Computed values

[r2SCAN+rVV10] PhSH adsorbed on amorphous SiO2 with 4.1 F per nm², adsorbed without dissociation, 0.69/nm² (remark: not checked against measurements; one small patch, and a learned potential made the glass; the surface is metastable, as it has a lower form): adsorption energy, defined as E(adsorbate/surface) − E(surface) − E(free adsorbate) = -0.69 eV
[r2SCAN-D4/SMD//B3LYP-D4 with no outer waters] the aqueous conversion of [Sb(C4H3O6)(OH)]⁻ (distorted trigonal pyramidal, singlet, ligand bound by 1 alcohol O and 1 carboxyl O, protonated at alcohol O) to [Sb(C4H3O6)(OH)(H2O)]⁻ (seesaw, singlet, ligand bound by 1 alcohol O and 1 carboxyl O, protonated at alcohol O), balanced by liquid water; ligand, in any protonation state: L-tartrate (remark: not checked against measurements): standard ΔG at 25 °C = 4.2 kJ mol⁻¹
[LAK on r2SCAN geometries] amorphous oxide of Ga and Zn in the atomic ratio 2:1, O atom (bonded to 3 Ga; 3.48 Å from the defect) at an O vacancy holding one H (charge +1; as H on metal; the missing O was bonded to 2 Ga and 1 Zn; nearest metals Ga at 1.8 Å, Zn at 2.2 Å, Ga at 2.8 Å, Ga at 3.1 Å and Ga at 3.3 Å) (remark: such values missed their lab check; a learned potential made the glass): C_Q(¹⁷O) = 4.86 MHz
[ωB97M(2) with measured sublimation enthalpies and rev-vdW-DF2's formation energy of the solid] reaction 4 RuCp2(g) + 26 Al(CH3)2Cl(g) → Ru4Al13(s) + 13 Al(CH3)Cl2(g) + 20 C2H2(g) + 39 CH3(g) (remark: the same calculation in ωB97M-V missed its lab check): change in enthalpy on reaction, ΔH, at 298 K = 103.38 eV
[r2SCAN+rVV10//rev-vdW-DF2] the reaction CH3O* → CH3* + O* on Ru(10-15) (remark: not checked against measurements): surface reaction energy ΔE, each adsorbate in its own cell = -1.04 eV
[HSE06-D3(BJ)//r2SCAN+rVV10] a-Si3N4 slab terminated by NH2 (4.3 nm⁻²) and NH (4.3 nm⁻²), dicarbonyl(cyclopentadienyl)(ethyl)ruthenium adsorbed on a full inhibitor layer of acetylacetone (enol) (bound by Hacac + NH2* → C5H7O2* + NH3; 3.4 per nm²), A = 1.16 nm² per cell (remark: not checked against measurements; one patch of a glass that a learned potential made; the slab has a lower form): molecular adsorption energy (negative if bound) = -0.66 eV
[r2SCAN with HSE06 band edges] monoclinic zirconia [P21/c, no. 14], Cr_i, best-case growth conditions for incorporation, μ_Cr = 0 eV with the elemental standard state as zero (remark: a lower state may be missing; not checked against measurements): formation energy in the +2 charge state with the Fermi level at the valence band maximum = -4.58 eV, formation energy in the +1 charge state with the Fermi level at the valence band maximum = -1.04 eV, formation energy in the 0 charge state with the Fermi level at the valence band maximum = 3.60 eV, formation energy in the -1 charge state with the Fermi level at the valence band maximum = 8.44 eV, formation energy in the -2 charge state with the Fermi level at the valence band maximum = 13.78 eV, midgap formation energy = 0.63 eV
[ωB97X-D3(BJ)] gaseous MoCp2(NH2)⁺, singlet, cation of: amidobis(cyclopentadienyl)molybdenum: Hirshfeld charge q(Mo) = 0.55 e, Hirshfeld charge of each Cp ring = 0.23 e, Hirshfeld charge of the amido ligand = -0.02 e
[DFT (r2SCAN)] interstitial H near the a-HfO2/a-In2O3 interface, 3.0 Å from interface 2 in a-HfO2, bonded to 1 O for q = +1 and to 3 Hf for q = -1, EF at the VBM of a-In2O3, relative to H2 molecules (remark: one site in one model; not converged with the cell's size; not checked against measurements): formation energy, charge state -1 = 3.45 eV
[DFT (r2SCAN)] low-density amorphous InGaZnO4 (5.53 g/cm³), O atom (bonded to 1 In and 3 Zn; to 2 In and 3 Zn without the defect; 3.66 Å from the defect) at an O vacancy (charge +2; the missing O was bonded to 1 In, 1 Ga and 1 Zn; nearest metals Ga at 2.0 Å, Zn at 2.1 Å, In at 2.3 Å, Ga at 2.6 Å and Ga at 3.3 Å) (remark: such values missed their lab check; a learned potential made the glass; includes a lasting rearrangement of the glass): C_Q(¹⁷O) = -3.87 MHz, EFG tensor asymmetry = 0.40
[scalar-relativistic r2SCAN] Mo + Ir system (two neutral atoms in free space), lowest-lying state found, rV(r)/(Z_1Z_2) in atomic units (remark: not checked against measurements): screening function χ at an internuclear separation of 0.35 Å = 0.0811, screening function χ at an internuclear separation of 0.4 Å = 0.0636, screening function χ at an internuclear separation of 0.45 Å = 0.0499, screening function χ at an internuclear separation of 0.5 Å = 0.0392, screening function χ at an internuclear separation of 0.6 Å = 0.0253, screening function χ at an internuclear separation of 0.7 Å = 0.0170
[HSE06 on r2SCAN geometries] amorphous oxide of Ga and Zn in the atomic ratio 1:5, O atom (bonded to 1 Ga and 2 Zn; 3.39 Å from the defect) at an O vacancy (charge 0; the missing O was bonded to 2 Ga and 1 Zn; nearest metals Ga at 1.4 Å, Ga at 1.6 Å, Zn at 1.7 Å, Zn at 3.3 Å and Zn at 3.4 Å) (remark: such values missed their lab check; a learned potential made the glass): C_Q(¹⁷O) = 3.73 MHz
[G0W0 from r2SCAN + r2SCAN relaxation energies] 4H-silicon carbide, Ir_Si, Wyckoff 2b site, 4-fold coordinated by C, mean neighbour distance 1.89 Å (remark: spin-orbit coupling matters here, and is left out; less sure for a partly filled d or f shell; the host's gap may be too narrow; not converged with the cell's size; not checked against measurements): transition level ε(+1/0) measured from the VBM = 1.90 eV
[LC-ωPBE-D3(BJ)/SMD//B3LYP-D4] the aqueous cleavage of the Si-N bond of Si(OSi(OH)3)(OH)2-NHSiH3 (a cluster model of nitride with silica on it) by water, 3 further explicit waters, in pure water, associative path (remark: this method missed its lab check; ωB97M-V's Si-N barriers are far below those from measured etch rates): largest free energy barrier at 25 °C measured from the reactants or any preceding minimum = 76.6 kJ mol⁻¹, lg(k/s⁻¹) per bond from Eyring theory in pure H2O at 25 °C = -0.6
[ωB97M(2)//PBE0-D3(BJ)] gas-phase reaction BMe2(nBu) → BMe2 + nBu (remark: not checked against measurements): bond dissociation enthalpy at 298 K = 425.6 kJ mol⁻¹
[RPBE//r2SCAN+rVV10] bare (001) face of TiSi2 in the C54 structure (Strukturbericht notation), reaction Hf(OiPr)4 → Hf(OiPr)3* + OiPr* (with further changes of bonds; Hf(OiPr)4 = tetraisopropoxohafnium), A = 1.57 nm² per cell (remark: not checked against measurements; other bonds change too; the slab has a lower form): ΔE, separated reactants → adsorbed products = -0.64 eV